First-principles data

Crystal; Space group; System; Functional; Result
ordered GaP0.8Sb0.2; #82; -; r²SCAN; "lowest optical phonon at the zone centre (negative if imaginary) 97.57 cm⁻¹; mean lattice thermal conductivity at 300 K 38.43 W/(m K); lattice thermal conductivity across the c axis at 300 K 38.46 W/(m K); lattice thermal conductivity along the c axis at 300 K 38.35 W/(m K); mean lattice thermal conductivity at 300 K with a single isotope of each element 40.56 W/(m K)"
YHfSbO6; P312; -; r²SCAN; "lowest optical phonon at the zone centre (negative if imaginary) 89.78 cm⁻¹; mean electronic relative permittivity 3.832; long-wavelength refractive index (mean over directions) 1.958; birefringence (extraordinary less ordinary index) -0.158"
V6IrGe; Pm-3; -; PET-OMat-S (machine-learned potential); lowest optical phonon at the zone centre (negative if imaginary) 127.8 cm⁻¹
Bi2OS2; #129; shear strain of +6.75% between the [001] and [100] directions; rVV10; lowest optical phonon at the zone centre (negative if imaginary) 22.03 cm⁻¹
Hf2NbSb; #123; -; HISS; lowest optical phonon at the zone centre (negative if imaginary) 103.9 cm⁻¹
PtSTe; #216; -; r²SCAN; lowest optical phonon at the zone centre (negative if imaginary) 67.57 cm⁻¹
La6Cu3Ni; #38; ε_[010] = -0.5%, uniaxial; PBEsol; lowest optical phonon at the zone centre (negative if imaginary) -37.04 cm⁻¹
HfIn3N4; #221; (110) in-plane biaxial strain of +1.6%; MACE-MPA-0 (machine-learned potential); lowest optical phonon at the zone centre (negative if imaginary) -69.85 cm⁻¹
BaLaZn4; #191; -; PET-OMat-S (machine-learned potential); lowest optical phonon at the zone centre (negative if imaginary) 40.84 cm⁻¹
MgHg3S2Te2; R3m; -; r²SCAN; lowest optical phonon at the zone centre (negative if imaginary) 17.14 cm⁻¹
BiAlF6; #148; -; r²SCAN; "lowest optical phonon at the zone centre (negative if imaginary) 122.8 cm⁻¹; mean electronic relative permittivity 2.413; long-wavelength refractive index (mean over directions) 1.553; birefringence (extraordinary less ordinary index) 0.006"
LuNi2Si2; #139; ε_[100] = -2%, uniaxial; PBEsol; lowest optical phonon at the zone centre (negative if imaginary) 142.5 cm⁻¹